Simulation summary

tantalum niobium oxide Ta3NbO10 in #38, neutral vacant Ta site (site 3 of 3), 28-atom host supercell by DFT-PBEsol → average outward breathing displacement of the defect's nearest neighbours -0.192 Å, maximum host-atom displacement 0.633 Å
Mo6SbS8 in #148, neutral O in an interstitial position, 30-atom host supercell by DFT-PBEsol → maximum host-atom displacement 0.512 Å
intermetallic Al5Cu2Ni3 in #12 by DFT-PBE → average volume per atom 13 Å^3/atom
Li2GeSeS2 in #9 by DFT (r2SCAN) (remark: doubtful: it includes the strain energy of another functional's geometry) → ΔH_f -1.0 eV per atom
rutile HfO2 (001), film 4.8 angstroms in thickness by HSE06@PBE → electron affinity χ 1.8 eV; vs experiment: HfO2 (phase not stated): electron affinity = 2.7 eV
TiNbAlC in P-6m2, neutral C-on-Al antisite (next to 6 Al and 6 Ti), under +0.5% of biaxial strain in the (0001) plane, 32-atom cell by DFT-PBEsol → average outward breathing displacement of the defect's nearest neighbours -0.031 Å, maximum host-atom displacement 0.127 Å
NiSe in P4/nmm, sheet, 2 layers by DFT (LDA) → work function φ 4.8 eV
Ca2NCl in R-3m, Ge substituting for N, 1 in 7 by DFT (r2SCAN) → substitution energy E_sub 3.8 eV